Simulation summary

[HSE06-D3(BJ)//r²SCAN+rVV10] α-AlF3(01-12) with one added AlF3 unit, reaction Al* + CH3CN(g) → Al(CH3CN)* at the added Al atom (originally bonded to 5 F), 1.92 nm² cell (remark: not checked against measurements; a state may be metastable): reaction energy of the ligand's uptake = -0.77 eV